Simulation summary

SrCaTi2O6 (I-42m) was studied in PET-MAD-S 1.6 (machine-learned potential) (remark: doubtful: the cell and its end members may not have kept one structure), where its energy of mixing from SrTiO3 and CaTiO3 in the I4/mcm structure equals 7.721 meV/atom.